Computed values

DFT-PBEsol gives the neutral calcium vacancy (V_Ca) (7-fold site) in Ca5InSi2 (Fmmm) (calculated in a cell of 32 atoms) (remark: doubtful: the average over energy may be far from the value at the Fermi level itself, and can even change the other way) a density of states within about 0.4 eV of the Fermi energy of 0.676 states/eV per atom.